Simulation summary

With LAK with a full core hole on r2SCAN geometries, we obtain for an O atom (neighbours Zn at 2.00 Å (which has 4 O), In at 2.03 Å (6 O), In at 2.09 Å (5 O); 3.78 Å from the defect) at an O vacancy (charge 0; the missing O was bonded to 3 In; nearest metals In at 1.9 Å, In at 2.1 Å, In at 2.4 Å, Ga at 3.3 Å and Ga at 3.6 Å) in a-InGaZnO₄ at a low density of 4.75 g/cm³ (broadened by 1 eV, energy scale aligned to the experimental peak of ZnO) (remark: not checked against measurements; a learned potential made the glass) a peak cross-section of the O K-edge absorption (1st of 3 peaks) of 0.77 Mb, a peak cross-section of the O K-edge absorption (2nd of 3 peaks) of 0.84 Mb and a peak cross-section of the O K-edge absorption (3rd of 3 peaks) of 0.36 Mb.
With LAK with a full core hole on r2SCAN geometries, we obtain for an O atom (neighbours Zn at 1.88 Å (which has 3 O), Ga at 1.97 Å (4 O), Zn at 2.04 Å (4 O), Zn at 2.07 Å (4 O); 2.38 Å from the defect) at an O vacancy (charge +2; the missing O was bonded to 1 Ga and 3 Zn; nearest metals Ga at 2.1 Å, Zn at 2.4 Å, Zn at 2.4 Å, Zn at 2.6 Å and Zn at 2.9 Å) in amorphous indium gallium zinc oxide with an atomic ratio of In:Ga:Zn = 1:3:6 (broadened by 1 eV, energy scale aligned to the experimental peak of ZnO) (remark: not checked against measurements; a learned potential made the glass; includes a lasting rearrangement of the glass) a peak cross-section of the O K-edge absorption (1st of 2 peaks) of 1.04 Mb and a peak cross-section of the O K-edge absorption (2nd of 2 peaks) of 1.12 Mb.
With LAK with a full core hole on r2SCAN geometries, we obtain for an O atom (neighbours Ga at 1.86 Å (which has 4 O), In at 2.12 Å (5 O), In at 2.37 Å (6 O); 2.2 Å from the defect) at an O vacancy (charge +2; the missing O was bonded to 2 In and 1 Ga; nearest metals Ga at 1.9 Å, In at 2.2 Å, In at 2.2 Å, In at 3.4 Å and In at 3.8 Å) in amorphous indium gallium zinc oxide with an atomic ratio of In:Ga:Zn = 3:1:1 (broadened by 1 eV, energy scale aligned to the experimental peak of ZnO) (remark: not checked against measurements; a learned potential made the glass; includes a lasting rearrangement of the glass) a peak cross-section of the O K-edge absorption (1st of 4 peaks) of 1.26 Mb, a peak cross-section of the O K-edge absorption (2nd of 4 peaks) of 0.50 Mb, a peak cross-section of the O K-edge absorption (3rd of 4 peaks) of 0.49 Mb and a peak cross-section of the O K-edge absorption (4th of 4 peaks) of 0.44 Mb.
Calculations on the mean spectrum of 8 random O atoms in amorphous In-Ga-Zn oxide (In:Ga:Zn = 5:1:6) (defect-free, quenched sample 2, 1 eV broadening, energy scale calibrated to ZnO's measured peak) with r2SCAN with half a core hole (remark: not checked against measurements; a learned potential made the glass) yield a peak cross-section of the O K-edge absorption (1st of 2 peaks) of 0.99 Mb and a peak cross-section of the O K-edge absorption (2nd of 2 peaks) of 0.85 Mb.